DFT results

Compound	Space group	System	Method	Result	experiment
VPt<sub>2</sub>	I4<sub>1</sub>/amd, #141	fixed MnPt<sub>2</sub> cell	OFR2	density of states within about 0.4 eV of the Fermi level 0.961 states/eV per atom	-
CrN	I4/mmm, #139	(110) biaxial strain, ε = -2%	r²SCAN	density of states within about 0.4 eV of the Fermi level 0.173 states/eV per atom; largest spin moment on one atom 2.605 μB; energy relative to the unstrained cell 17.68 meV/atom; mean in-plane stress, positive in tension -16.12 GPa	unstrained CrN (phase not stated): ordered moment 2.4 μB (for Cr, 77 K)